First-principles data

According to r2SCAN, tetragonal Mg4RhAg3 (P4/mmm) has a total magnetic moment per atom of 0.00 Bohr magnetons per atom.

At the r2SCAN+U level, Fe5Cr(PO4)6 (R3) shows a highest magnetic moment on any atom of 4.11 Bohr magnetons, a saturation magnetic polarisation Js of 0.05 T and a ferromagnetic stabilization energy relative to the lowest competing magnetic order of -25 meV per magnetic atom.

At the r2SCAN level, monoclinic Co3Pb5Si (C2/m) shows a total magnetic moment per atom of 0.23 Bohr magnetons per atom.

At the HSE06 level, tetragonal Li4NpO5 (I4/m) shows a cell volume per atom of 9.7 Å³/atom.

At the r2SCAN level, a B interstitial defect (B_i) in monoclinic Y2Ir2Si (C2/c) (remark: with the framework broken) shows a single-atom boron binding energy in the host of -0.63 eV.

According to LDA, orthorhombic ScGe3 (Cmcm) has a formation enthalpy of -0.50 eV/atom.

At the r2SCAN+rVV10 level, orthorhombic YGa (Cmcm) (spin-paired calculation) shows a crystal density of 5.57 g/cm^3, a cohesive energy per atom of 4.46 eV/atom and a Fermi-level density of states of 0.828 per eV per atom.

At the r2SCAN+rVV10 level, a (114) slab of tetragonal LiGaSnSe4 (I-4) shows a surface energy of 0.64 J/m^2.

According to HSE06, CaLaCoNbO6 (Pc) has a calculated smallest direct gap of 3.90 eV and a calculated electronic band gap Eg with SOC included of 3.77 eV.

According to RPBE, a (100) slab of orthorhombic CeNi2GeN (Cmcm) (slab: large) has a CH3 adsorption energy (RPBE) of 0.71 eV.

According to r2SCAN, Ag2HgGeSe2S2 (C2) has a crystal density of 5.99 g/cm^3, an energy relative to competing phases of 12 meV per atom and a cohesive energy per atom of 2.90 eV/atom.

At the r2SCAN level, tetragonal TaRu4Ga3 (I4/mmm) shows a cell volume per atom of 14.0 Å³/atom.

At the LDA level, Y4PtCu3 (Pmm2) shows a cell volume per atom of 20.3 Å³/atom.

As measured, Al2S3 (wurtzite) has a band gap of 4.1 eV (298 K). According to r2SCAN, rhombohedral aluminium sulphide (R-3c) has a calculated VBM–CBM gap of 2.90 eV.

At the r2SCAN level, a (100) slab of γ-germanium(II) telluride (remark: on (100), C next to Ge, H to Te) shows a dissociative adsorption barrier of gas-phase CH4 (r2SCAN) of 2.572 eV, a r2SCAN final-state (FS) energy of CH4 split into neighbouring adsorbates of 1.98 eV and a transition-state (TS) energy for CH4 splitting at the r2SCAN level of 2.57 eV.

According to r2SCAN, tetragonal Al2MoO6 (P4_2/mnm) has a crystal density of 4.73 g/cm^3, an energy relative to competing phases of 60 meV per atom and a cohesive energy per atom of 6.03 eV/atom.

At the r2SCAN level, a (101) slab of tetragonal NiRh2InB (P4/mmm) (spin-paired calculation) shows a surface energy of 1.97 J/m^2.

At the r2SCAN0 level, triclinic KCa7(O2)8 (P1) shows a cell volume per atom of 12.7 Å³/atom.

Experiment gives TiC (Fm-3m) a density of 4.9 g/cm³ (cubic). According to LDA, rocksalt titanium(IV) carbide has a crystal density of 5.14 g/cm^3, an energy relative to competing phases of -48 meV per atom and a Fermi-level density of states of 0.14 per eV per atom.

According to r2SCAN+D4, As2SeS2 (R-3m) has a total magnetic moment per atom of 0.00 Bohr magnetons per atom.

At the G₀W₀@r2SCAN (with r2SCAN's spin-orbit coupling added) level, ScInO3 (R-3) shows a calculated direct QP gap (G₀W₀+SOC) of 5.55 eV and a calculated offset of the smallest direct gap above the band gap in G0W0 with SOC of 0.20 eV.

At the r2SCAN level, hexagonal manganese monoantimonide (remark: another defect is cheaper) shows a formation energy E_f of the most favorable swap defect between two different elements of 3.51 eV.

According to r2SCAN, the (20-1) surface of LaNiGa (P21/c) (no spin) has a work function of 2.92 eV.

At the LDA level, hexagonal ErRhIn (P-62m) (remark: 4f moments left out) shows a total magnetic moment per atom of 0.00 Bohr magnetons per atom.

According to r2SCAN, monoclinic NdCuAg (C2/m) has a shear modulus of 22 GPa and an elastic modulus of 61 GPa.

According to band alignment (HSE06, as a correction to r2SCAN+rVV10), the (111) surface of Ca2DyRuO6 (C2/m) (remark: about 0.8 eV less on a face of like energy; 4f levels left out) has a hybrid-functional (HSE06) hole barrier ΔEv from InP for the most stable surface of 0.68 eV.

At the r2SCAN level, a (111) slab of cubic Au3Zn (Pm-3m) shows a non-dissociative H2O adsorption energy with the r2SCAN functional of -0.47 eV.

According to G₀W₀@r2SCAN, monoclinic zinc metasilicate pyroxene has a calculated G₀W₀ gap of 6.63 eV.

According to r2SCAN+rVV10, YZr4N6 (Cmcm) has an elongation of the crystal's equilibrium form of 1.06, an equilibrium morphology flatness of 1.04, a surface area fraction of the dominant form on the equilibrium crystal shape of 41 %, a mean surface energy of the equilibrium morphology of 1.994 J/m^2 and a formation energy of a 5 nm nanoparticle of -1.778 eV/atom.

According to r2SCAN, cubic Pd7Ge (Fm-3m) has a crystal density of 11.44 g/cm^3, an energy relative to competing phases of 48 meV per atom, a cohesive energy per atom of 4.26 eV/atom and a Fermi-level density of states of 1.21 per eV per atom.

At the r2SCAN level, tetragonal Co2MnGa (P4/mmm) shows a cell volume per atom of 11.8 Å³/atom.

At the r2SCAN+rVV10 level, orthorhombic SrIn (Fdd2) shows an elongation of the crystal's equilibrium form of 1.15, an equilibrium morphology flatness of 1.18, a surface area fraction of the dominant form on the equilibrium crystal shape of 41 %, a mean surface energy of the equilibrium morphology of 0.655 J/m^2, a formation energy of a 5 nm nanoparticle of -0.380 eV/atom and a sphericity of the Wulff shape of 0.90.